Mg-substituted polar orthorhombic Hf₀.₅Zr₀.₅O₂ with Mg on 3.12% of cation sites and 1.56% of the O sites vacant to compensate it, (111) film, +1% biaxial strain, Zr₁₆Hf₁₅MgO₆₃ SQS cell, homogeneous polarization switching with polar and spacer layers interchanged by r2SCAN (remark: not checked against measurements) => ΔE between final and initial polarization states, E_final − E_initial, with dopants kept on their original sites 14.5 meV per formula unit, c-axis spontaneous polarization, half the polarization change on switching 45.8 μC/cm2
HfO₂:(Lu,Ta) in the polar Pca2₁ phase, on 6.25% and 6.25% of cation sites respectively, all stresses relaxed to zero, one SQS model Hf₂₈Lu₂Ta₂O₆₄, homogeneous (not domain-wall) switching with polar and spacer layers swapped by r2SCAN+rVV10 (remark: not checked against measurements) => ΔE between final and initial polarization states, E_final − E_initial, with dopants kept on their original sites -1.3 meV per formula unit, c-axis spontaneous polarization, half the polarization change on switching 54.0 μC/cm2